DFT results

compound & space group & system & functional & outward relaxation of surface O atoms relative to the slab center [angstrom] \\
\hline
(01$\bar{1}$8)-oriented CoCO$_{3}$ surface & R$\bar{3}$c & O termination above CoCO & r²SCAN+U & -0.09 \\